Computed values

Within r2SCAN meta-GGA, A15 V3As (biaxially strained by +0.5% in the (110) plane) is found to have a lowest zone-centre optic mode frequency (negative when imaginary) of 152.2 cm-1.
Cu3NiAs2 [No. 115] was studied in MACE-MPA-0 (machine-learned potential), where its lowest zone-centre optic mode frequency (negative when imaginary) equals 62.81 cm-1.